[RPBE//r2SCAN+rVV10] fluorinated (0001)-oriented alpha-phase Al₂O₃, fluorine areal density 10.2×10¹⁴ cm⁻², reaction AlI2* + F* + SiI4(g) → AlI3* + SiFI3(g) at a top Al atom (originally bonded to 3 F and 3 O), after surface restructuring, in a cell of 1.37 nm² (remark: not checked against measurements; a state may be metastable; the starting site has a lower form; the surface has many rebuilt forms, and lower ones may exist): reaction energy of the ligand's uptake = 1.04 eV
[RPBE//r2SCAN+rVV10] amorphous AlF3, reaction Al(Me2amd)* + F* + H(Me2amd)(g) → Al(Me2amd)2* + HF(g) (Me2amd = N,N'-dimethylacetamidinate) at a top Al atom (originally bonded to 5 F), 1.39 nm² cell (remark: not checked against measurements; one site of one small amorphous model): reaction energy of the ligand's uptake = 1.20 eV
[r2SCAN+rVV10] amorphous HfF₄, reaction Hf(acac)2* + F* + Sn(acac)2(g) → Hf(acac)3* + SnF(acac)(g) at a top Hf atom (originally bonded to 6 F), surface unit cell of 1.39 nm² (remark: not checked against measurements; a state may be metastable; crowded by its periodic images; includes a rearrangement of the surface; one site of one small amorphous model): reaction energy of the ligand's uptake = 0.20 eV
[rev-vdW-DF2//r2SCAN+rVV10] bare rutile SnO2(110), reaction Sn(CH3COO)2* + CH3COOH(g) → Sn(CH3COO)3* + H* (on O) at a top Sn atom (originally bonded to 5 O), 1.29 nm² cell (remark: not checked against measurements; a state may be metastable; sensitive to the slab's thickness): reaction energy of the ligand's uptake = -0.93 eV
[RPBE//r2SCAN+rVV10] InF₃(011̄2) facet, reaction InCl2* + F* + SiCl4(g) → InCl3* + SiFCl3(g) at a top In atom (originally bonded to 6 F), surface unit cell of 1.17 nm² (remark: not checked against measurements; a state may be metastable): reaction energy of the ligand's uptake = -0.20 eV
[ωB97M-V//r2SCAN+rVV10] bare bixbyite In2O3(111), reaction InCl3* + TMEDA(g) → InCl3(TMEDA)* (TMEDA = tetramethylethylenediamine) at a top In atom (originally bonded to 5 O), 1.78 nm² cell (remark: not checked against measurements; a state may be metastable; the last uptake includes an O atom's return to its site): reaction energy of the ligand's uptake = -1.84 eV
[HSE06-D3(BJ)//r2SCAN+rVV10] (010) surface of fluorinated β-Ga₂O₃, 11.6 F atoms/nm², reaction Ga* + F* + CH3SH(g) → Ga(SCH3)* + HF(g) at a top Ga atom (originally bonded to 3 F and 2 O), surface unit cell of 1.37 nm² (remark: not checked against measurements; the surface is metastable, as it has a lower form): reaction energy of the ligand's uptake = -1.10 eV
[HSE06-D3(BJ)//r2SCAN+rVV10] β-ZrF₄(100) slab, reaction ZrI* + F* + SiI4(g) → ZrI2* + SiFI3(g) at a top Zr atom (originally bonded to 6 F), surface unit cell of 1.54 nm² (remark: not checked against measurements): reaction energy of the ligand's uptake = -0.13 eV
[HSE06-D3(BJ)//r2SCAN+rVV10] FeCl₂(101̄4) facet, reaction Fe* + CO(g) → Fe(CO)* at a top Fe atom (originally bonded to 5 Cl), surface unit cell of 1.50 nm² (remark: not checked against measurements; another spin state is close in energy): reaction energy of the ligand's uptake = -0.42 eV
[HSE06-D3(BJ)//r2SCAN+rVV10] fivefold site of ScF₃(100), reaction Sc* + F* + HI(g) → ScI* + HF(g) at a top Sc atom (originally bonded to 5 F), surface unit cell of 1.62 nm² (remark: not checked against measurements): reaction energy of the ligand's uptake = -0.10 eV
[RPBE//r2SCAN+rVV10] LaF3(0001), reaction La* + PMe3(g) → La(PMe3)* at a top La atom (originally bonded to 9 F), 1.33 nm² cell (remark: not checked against measurements): reaction energy of the ligand's uptake = -0.11 eV
[HSE06-D3(BJ)//r2SCAN+rVV10] GaF3(01-12) at its fivefold site, reaction GaCl2* + F* + SiCl4(g) → GaCl3* + SiFCl3(g) at a top Ga atom (originally bonded to 5 F), 2.01 nm² cell (remark: not checked against measurements; a state may be metastable): reaction energy of the ligand's uptake = 0.05 eV
[rev-vdW-DF2//r2SCAN+rVV10] CuCl2(001), reaction CuI* + Cl* + HI(g) → CuI2* + HCl(g) at a top Cu atom (originally bonded to 4 Cl), 1.67 nm² cell (remark: not checked against measurements; a lower magnetic state may exist; its electronic state is in doubt): reaction energy of the ligand's uptake = -1.43 eV
[RPBE//r2SCAN+rVV10] fluorinated monoclinic HfO2(-111), with 18.3 F per nm², reaction HfBr2* + F* + SiBr4(g) → HfBr3* + SiFBr3(g) at a top Hf atom (originally bonded to already come out onto the surface, 6.3 Å from its site, and has 6 F), in a rebuilt form of the surface, 1.31 nm² cell (remark: not checked against measurements; the surface has many rebuilt forms, and lower ones may exist; the surface is metastable, as it has a lower form): reaction energy of the ligand's uptake = -0.08 eV
[ωB97M-V//r2SCAN+rVV10] fluorinated bixbyite Y2O3(111), with 3.1 F per nm², reaction YCl* + F* + SiCl4(g) → YCl2* + SiFCl3(g) at a top Y atom (originally bonded to 3 O and 3 F), 1.94 nm² cell (remark: not checked against measurements; a state may be metastable): reaction energy of the ligand's uptake = -0.48 eV
[ωB97M-V//r2SCAN+rVV10] fluorinated anatase TiO₂(101) (10.3 F nm⁻²), reaction Ti* + F* + HCl(g) → TiCl* + HF(g) at a top Ti atom (originally bonded to 4 O and 2 F), surface unit cell of 1.16 nm² (remark: not checked against measurements): reaction energy of the ligand's uptake = 0.24 eV
[ωB97M-V//r2SCAN+rVV10] ZnF₂(110) facet, reaction ZnH* + F* + H2(g) → ZnH2* + HF(g) at a top Zn atom (originally bonded to 5 F), surface unit cell of 1.65 nm² (remark: not checked against measurements; a state may be metastable): reaction energy of the ligand's uptake = 1.41 eV
[rev-vdW-DF2//r2SCAN+rVV10] Cl-terminated m-HfO₂(1̄11) (9.2 Cl nm⁻²), reaction Hf(SCH3)* + Cl* + CH3SH(g) → Hf(SCH3)2* + HCl(g) at a top Hf atom (originally bonded to 4 O and 3 Cl), surface unit cell of 1.31 nm² (remark: not checked against measurements; includes the strain of a crowded layer; may include a rearrangement of the surface): reaction energy of the ligand's uptake = 0.29 eV
[rev-vdW-DF2//r2SCAN+rVV10] Co(0001) with an adatom, reaction Co(PF3)2* + PF3(g) → Co(PF3)3* at the added Co atom (originally bonded to 3 Co), surface unit cell of 1.31 nm² (remark: not checked against measurements; a state may be metastable): reaction energy of the ligand's uptake = -1.63 eV
[ωB97M-V//r2SCAN+rVV10] β-ZrF₄(1̄11) slab, reaction ZrBr2* + F* + SiBr4(g) → ZrBr3* + SiFBr3(g) at a top Zr atom (originally bonded to 6 F), surface unit cell of 1.80 nm² (remark: not checked against measurements; a state may be metastable): reaction energy of the ligand's uptake = -0.05 eV
[rev-vdW-DF2//r2SCAN+rVV10] fluorinated wz-ZnO(101̄0), 11.9 F nm⁻², reaction Zn(Me2amd)* + F* + H(Me2amd)(g) → Zn(Me2amd)2* + HF(g) (Me2amd = N,N'-dimethylacetamidinate) at a top Zn atom (originally bonded to 4 F and 1 O), surface unit cell of 1.34 nm² (remark: not checked against measurements; the surface is metastable, as it has a lower form): reaction energy of the ligand's uptake = -0.29 eV
[r2SCAN+rVV10] amorphous AlOF, reaction Al(NMe2)* + F* + HNMe2(g) → Al(NMe2)2* + HF(g) at a top Al atom (originally bonded to 4 F and 2 O), after surface restructuring, in a cell of 1.39 nm² (remark: not checked against measurements; one site of one small amorphous model): reaction energy of the ligand's uptake = 0.94 eV
[rev-vdW-DF2//r2SCAN+rVV10] SnF4(001), reaction Sn* + F* + Hhfac(g) → Sn(hfac)* + HF(g) at a top Sn atom (originally bonded to 6 F), 1.65 nm² cell (remark: not checked against measurements): reaction energy of the ligand's uptake = 0.14 eV
[r2SCAN+rVV10] CaF₂(111) facet, reaction Ca* + F* + SiBr4(g) → CaBr* + SiFBr3(g) at a top Ca atom (originally bonded to 7 F), surface unit cell of 1.52 nm² (remark: not checked against measurements): reaction energy of the ligand's uptake = -0.81 eV
[rev-vdW-DF2//r2SCAN+rVV10] NiCl₂(101̄4) facet, reaction Ni* + Cl* + Hhfac(g) → Ni(hfac)* + HCl(g) at a top Ni atom (originally bonded to 5 Cl), surface unit cell of 1.44 nm² (remark: not checked against measurements): reaction energy of the ligand's uptake = 0.50 eV